PBEsol predicts that the band of the bend of SiH bonded to Ge and two Si (2 modes per cell) at the reacting site after the step Cl* + H* → HCl(g) (with one atom from each of two neighbouring top atoms that aren't dimerised (SiH-Cl and GeH-H); each site atom also has an outer H) on otherwise H-covered Si(001)-2×1 (2.4 nm² cell) (remark: not checked against measurements; the product may have lower forms; rough, from few k-points) has an IIR per cell (in-plane, x + y) of 770 km/mol.